Calculated properties

amorphous SiO2 with 4.1 OH/nm², band of the Si-O stretch of OH bonded to Hf and Si (one mode per cell) at the reacting site before the step O-H* + O-HfCl3* → (O)2HfCl2* + HCl (earlier: HfCl4 binds at O-H and loses Cl as HCl), 1.5 nm² supercell by r2SCAN+rVV10 (remark: not checked against measurements; one small patch, and a learned potential made the glass) -> IR band intensity per simulation cell (electric field along the surface normal) 12 km/mol
otherwise H-passivated (110) surface of Si, band of the rock of GeH3 bonded to Si (mixed with the motion of the slab's own bonds; 2 modes per cell) at the reacting site before the step GeH3* → GeH* + H2(g) (at two bonded surface atoms (Si-GeH3 and Si-H)), 1.3 nm² supercell by r2SCAN+rVV10 (remark: not checked against measurements; this method's intensities are noisy on Si and Ge, and weak ones by twofold or more) -> IR band intensity per simulation cell (electric field along the surface normal) 1.6 km/mol